RPBE gives Sc2MoN2O2 (space group #187) (with the lattice vectors of Y2MoN2O2) a magnetic moment of 0.1 μ_B/atom.
r2SCAN gives PbFe2ZrO6 (space group #146) a magnetic moment of 0.0 μ_B/atom.
PBEsol predicts that HfTiV2O8 (space group Pm) has a magnetic moment of 0.2 μ_B/atom.
PBE gives Cr3Mn3Bi2 (space group #187) a magnetic moment of 0.8 μ_B/atom.